r2SCAN predicts that Sc6Zn6SnPb2 [No. 12] (3 GPa) has a mean atomic volume of 19.0 Å^3/atom.

r2SCAN predicts that SrSbS4 [P-1] (+1.5% biaxial strain in the (001) plane) has a mean atomic volume of 26.5 Å^3/atom.